First-principles data

Task: estimate the GGA-PBEsol result for Sc2NiGa2 [Amm2, #38].
Answer: density of states within about 0.2 eV of the Fermi level 0.664 states/eV per atom

Q: What does r²SCAN+rVV10 give for CrSbBi [C2/m, #12] (using the MoSbBi cell parameters)?
A: The density of states within about 0.2 eV of the Fermi level is 0.714 states/eV per atom.

Q: What does r²SCAN give for Sr2Rh3Pt [R-3m, #166] (pressurized to 2.5 GPa)?
A: The density of states within about 0.2 eV of the Fermi level is 0.804 states/eV per atom.

Q: What does HSE06 give for V2Pt3Zn [P4/mmm] (+1.6% biaxial strain in the (110) plane)?
A: The density of states within about 0.2 eV of the Fermi level is 0.334 states/eV per atom.

Task: estimate the r²SCAN result for V5Co [Cmmm, #65] ((001) plane strained biaxially by -0.75%).
Answer: density of states within about 0.2 eV of the Fermi level 0.908 states/eV per atom, energy relative to the unstrained cell 1.157 meV/atom and mean in-plane stress, positive in tension -1.519 GPa

Task: estimate the SOGGA11 result for delta-TaN.
Answer: density of states within about 0.2 eV of the Fermi level 0.409 states/eV per atom, mean Fermi velocity 9.826 10⁵ m/s, shear modulus (Hill average) 142.6 GPa, Young's modulus (Hill average) 376.6 GPa, elastic constant C11 761.1 GPa and elastic constant C12 143.8 GPa
In the lab, TaN (ε, P-62m) shows a Young's modulus of 575.65 GPa (293 K).

Task: estimate the r²SCAN result for ZrHf2Al4 [I4/mmm].
Answer: density of states within about 0.2 eV of the Fermi level 0.535 states/eV per atom

Task: estimate the LDA result for TiSiGe [Fdd2] (+3% uniaxial strain along [100], other dimensions held).
Answer: density of states within about 0.2 eV of the Fermi level 0.345 states/eV per atom and uniaxial stress, positive in tension 7.715 GPa

Q: What does r²SCAN give for TiVN2 [R-3m, #166] ((0001) plane strained biaxially by -1.5%)?
A: The density of states within about 0.2 eV of the Fermi level is 0.576 states/eV per atom, the energy relative to the unstrained cell is 7.724 meV/atom and the mean in-plane stress, positive in tension is -8.817 GPa.

Q: What does GW (G0W0 from PBE) give for B2 MgY [Pm-3m]?
A: The density of states within about 0.2 eV of the Fermi level is 1.188 states/eV per atom and the mean Fermi velocity is 3.464 10⁵ m/s.

Q: What does HSE06 give for Tl4Se5Te [I4/m] (at 1 GPa)?
A: The density of states within about 0.2 eV of the Fermi level is 0.389 states/eV per atom.

Task: estimate the HSE12s result for HfNi2Al5 [I4/mmm, #139].
Answer: density of states within about 0.2 eV of the Fermi level 0.222 states/eV per atom